DFT results

[HISS] zinc-blende SiGe [F-43m], vacancy of Si next to interstitial F, an ordered alloy, net spin 1 μB at charge 0 and 2 μB at charge -1 (remark: the same atoms are lower as another defect; the spin is unsure; such barriers missed their lab check, and real ones can be far lower): Marcus barrier for hole capture in charge state -1 = 0.57 eV
[DD-r²SCAN] monoclinic gallia, missing oxygen atom (v_O), on the O site with 3 Ga neighbours at a mean 1.87 Å, net spin 1 μB at charge +1 and 0 μB at charge 0, in a metastable form at charge +1 (remark: one charge is never the lowest (negative U); such barriers missed their lab check, and real ones can be far lower): electron capture barrier from Marcus theory (initial charge state +1) = 0.30 eV
[DD-r²SCAN] monoclinic hafnium dioxide, palladium substituting for hafnium (Pd_Hf), net spin 1 μB at charge -1 and 0 μB at charge -2, in a metastable form at charge -1 (remark: a lower electronic state was found; the carrier changes its orbital on the way; the host also self-traps holes; such barriers missed their lab check, and real ones can be far lower): Marcus barrier for hole capture in charge state -2 = 0.19 eV
[DFT-HSE06] alpha-quartz SiO2 [P3221], Cd on Si's site, net spin 4 μB at charge +2 and 3 μB at charge +1, in a metastable form at charge +1 (remark: the same atoms are lower as another defect; the spin is unsure; the carrier changes its orbital on the way; from an extrapolated curve; such barriers missed their lab check, and real ones can be far lower): Marcus barrier for hole capture in charge state +1 = 0.20 eV
[DFT-HSE06] alpha-gallium(III) nitride, vacancy-boron pair (v_Ga–B_Ga), net spin 1 μB at charge +2 and 0 μB at charge +1, in a metastable form at charge +1 (remark: the same atoms are lower as another defect; the spin is unsure; may be a broken-symmetry spin state; the carrier changes its orbital on the way; such barriers missed their lab check, and real ones can be far lower): electron capture barrier from Marcus theory (initial charge state +2) = 1.61 eV, classical h⁺ capture barrier (CCD curve crossing, q_initial = +1) = 0.00 eV, Marcus barrier for hole capture in charge state +1 = 0.00 eV
[HISS] diamond cubic elemental silicon [Fd-3m], bismuth–vacancy pair (E center) (v_Si–Bi_Si), net spin 2 μB at charge +1 and 1 μB at charge 0 (remark: the spin is unsure; may be a broken-symmetry spin state; such barriers missed their lab check, and real ones can be far lower): Marcus barrier for hole capture in charge state 0 = 0.06 eV
[DFT-r2SCAN] β-trisilicon tetranitride, oxygen-hydrogen pair (O_i–H_i), net spin 1 μB at charge -2 and 0 μB at charge -3, in a metastable form at charge -3 (remark: one charge is never the lowest (negative U); the pair isn't bound at some charges; one charge would lose its carrier to a band; from an extrapolated curve; such barriers missed their lab check, and real ones can be far lower): electron capture barrier from Marcus theory (initial charge state -2) = 0.48 eV, classical h⁺ capture barrier (CCD curve crossing, q_initial = -3) = 2.02 eV, Marcus barrier for hole capture in charge state -3 = 1.64 eV
[DD-r²SCAN] 4H-carborundum, nitrogen interstitial defect (N_i), net spin 0 μB at charge +1 and 1 μB at charge 0 (remark: such barriers missed their lab check, and real ones can be far lower): electron capture barrier from Marcus theory (initial charge state +1) = 2.24 eV, classical h⁺ capture barrier (CCD curve crossing, q_initial = 0) = 0.21 eV, Marcus barrier for hole capture in charge state 0 = 0.15 eV
[DD-r²SCAN] A-lanthanum(III) oxide, missing lanthanum atom (v_La), net spin 1 μB at charge 0 and 0 μB at charge -1, in a metastable form at charge -1 (remark: the same atoms are lower as another defect; from an extrapolated curve; such barriers missed their lab check, and real ones can be far lower): electron capture barrier from Marcus theory (initial charge state 0) = 1.47 eV
[DFT-HSE06] baddeleyite (zirconium oxide), tellurium substituting for oxygen (Te_O), on the O site with 3 Zr neighbours at a mean 2.09 Å, net spin 1 μB at charge +1 and 0 μB at charge 0 (remark: it has rearranged away from the named sites; one charge is never the lowest (negative U); the host also self-traps holes; such barriers missed their lab check, and real ones can be far lower): Marcus barrier for hole capture in charge state 0 = 0.64 eV
[DFT-r2SCAN] cubic diamond (carbon), substitutional fluorine atom (F_C), net spin 0 μB at charge +1 and 1 μB at charge 0 (remark: such barriers missed their lab check, and real ones can be far lower): Marcus barrier for hole capture in charge state 0 = 0.97 eV
[DFT-r2SCAN] alpha-aluminium oxide [R-3c], phosphorus substituting for oxygen (P_O), net spin 0 μB at charge +7 and 1 μB at charge +6 (remark: it has rearranged away from the named sites; one charge is never the lowest (negative U); the same atoms are lower as another defect; an unsure charge correction; such barriers missed their lab check, and real ones can be far lower): electron capture barrier from Marcus theory (initial charge state +7) = 1.25 eV, classical h⁺ capture barrier (CCD curve crossing, q_initial = +6) = 0.06 eV, Marcus barrier for hole capture in charge state +6 = 0.09 eV